Computed values

| formula | space group | system | theory | remark | formation energy [eV] |
|---|---|---|---|---|---|
| 2H-WSe2 | P63/mmc | neutral W vacancy, 24-atom cell, W-rich | LDA | doubtful: it includes the strain energy of another functional's geometry | 4.71 |
| S-phase Al2CuMg | - | neutral antisite Mg on the Cu sublattice, 32 atoms per supercell, pure elements as reference | r2SCAN | - | 2.01 |
| AlGa3O6 | Cm | neutral antisite Al on the Ga sublattice (site 3 of 3), 30 atoms per supercell, pure elements as reference | PBE | - | -2.90 |
| Mg5ZnO6 | Cmmm | neutral Mg vacancy (site 3 of 3), 24-atom cell, from the pure elements | SevenNet-l3i5 (machine-learned potential) | - | 7.38 |
| SnHf3Se8 | P-3m1 | neutral Se-site vacancy (next to 3 Hf), 36 atoms per supercell, pure elements as reference | PBE+D3(BJ) | - | 2.00 |
| BiSb3Se3Te3 | Cm | neutral antisite Bi on the Sb sublattice (site 2 of 3), 30 atoms per supercell, pure elements as reference | PET-OMat-S+D3(BJ) (machine-learned potential) | - | -0.33 |
| rock-salt YBi | Fm-3m | neutral Y vacancy, 32-atom cell, Y-rich | MACE-MPA-0 (machine-learned potential) | - | 3.51 |
| Al2MgS2Se2 | I41md | neutral Al self-interstitial, 28 atoms per supercell, pure elements as reference | revPBE | doubtful: it includes the strain energy of another functional's geometry | 3.23 |
| C15 Co2Ti | Fd-3m | neutral Ti-site vacancy, 24-atom supercell, Co-rich conditions | r2SCAN | doubtful: it includes the strain energy of another functional's geometry | 2.41 |
| Zn3Hg2S2Se3 | Cm | neutral Hg-site vacancy (next to 1 S and 3 Se), 30 atoms per supercell, pure elements as reference | PBEsol | - | 1.40 |
| MoW2Si6 | C222 | neutral antisite Si on the W sublattice, 36 atoms per supercell, pure elements as reference | r2SCAN | - | 5.00 |
| MgO | - | neutral O self-interstitial, 54-atom supercell, Mg-rich conditions | MACE-MPA-0 (machine-learned potential) | - | 7.83 |
| MoW2TaSi8 | P2/m | neutral Si-site vacancy (next to 1 Mo, 5 Si, 2 Ta and 2 W), 24 atoms per supercell, pure elements as reference | PBE | - | 2.81 |
| Ti3NbSi4 | Pmmm | neutral antisite Ti on the Nb sublattice, +1% biaxial strain in the (001) plane of the ordered structure, 32-atom supercell, referenced to the pure elements | PBE | doubtful: it includes the strain energy of another functional's geometry | -0.39 |
| In2Sc3N5 | C2/m | neutral In-site vacancy, 30 atoms per supercell, pure elements as reference | MACE-MPA-0 (machine-learned potential) | - | 2.05 |
| TiAl2 | Cmmm | neutral O interstitial, 36-atom cell, Al-rich | SCAN | doubtful: it includes the strain energy of another functional's geometry | -2.89 |
| Ti2Hf2CN3 | R-3m | neutral N-site vacancy (next to 3 Hf and 3 Ti), 32 atoms per supercell, pure elements as reference | PBEsol | - | 3.18 |
| W3MoSe7Te | P3m1 | neutral Te interstitial, 36-atom cell, from the pure elements | PBE | doubtful: it includes the strain energy of another functional's geometry | 2.84 |
| 2H-WS2 | P63/mmc | neutral S interstitial, 24-atom cell, W-rich | MACE-MPA-0 (machine-learned potential) | doubtful: it includes the strain energy of another functional's geometry | 3.82 |
| WN | P63mc | neutral W-site vacancy, 36-atom supercell, N-rich conditions | r2SCAN | doubtful: it includes the strain energy of another functional's geometry | 1.51 |
| Al3GaO6 | R3 | neutral Ga-on-Al antisite (site 2 of 3), 40-atom cell, from the pure elements | PBE+D3(BJ) | doubtful: it includes the strain energy of another functional's geometry | 3.10 |
| rhombohedral B4C | R-3m | neutral B vacancy (next to 5 B and 1 C), 30-atom cell, C-rich | PBE | doubtful: it includes the strain energy of another functional's geometry | 4.25 |
| B2 AlNi | Pm-3m | neutral H interstitial, 32-atom supercell, Ni-rich conditions | LDA | doubtful: it includes the strain energy of another functional's geometry | 0.29 |
| TiK2F6 | P-3 | neutral F self-interstitial, 27 atoms per supercell, pure elements as reference | SevenNet-l3i5 (machine-learned potential) | - | 0.41 |
| AlCuPt2 | Pmmm | neutral Cu-site vacancy, +1% equibiaxial strain parallel to (100) ({110} of the underlying tetragonal lattice), 32-atom simulation cell, pure elements as reservoirs | PBE | - | 1.19 |
| MgCaH4 | P21/m | neutral Ca-site vacancy, 24 atoms per supercell, pure elements as reference | PET-OMat-S (machine-learned potential) | - | 3.24 |
| Ga4Ti5 | P63/mcm | neutral Ti-site vacancy (14-fold site), 36-atom supercell, Ga-rich conditions | PBEsol | - | 1.80 |
| NiNa2O2 | P-3m1 | neutral antisite Na on the Ni sublattice, 35 atoms per supercell, pure elements as reference | PBEsol | - | -0.91 |
| Al2Ga4N5P | P3m1 | neutral Al-site vacancy (next to 1 N), 36 atoms per supercell, pure elements as reference | r2SCAN+SOC | doubtful: it includes the strain energy of another functional's geometry | 0.64 |
| Al2PAs | R3m | neutral As-on-Al antisite (next to 1 As and 3 P), 28-atom cell, from the pure elements | PBEsol | - | 2.41 |
| stishovite (SiO2) | P42/mnm | neutral Si vacancy, 24-atom cell, O-rich | SevenNet-0 (machine-learned potential) | - | 6.83 |
| Zn13Sr | Fm-3c | neutral Sr self-interstitial, 28-atom supercell, Zn-rich conditions | PET-OMAD-S (machine-learned potential) | - | 6.78 |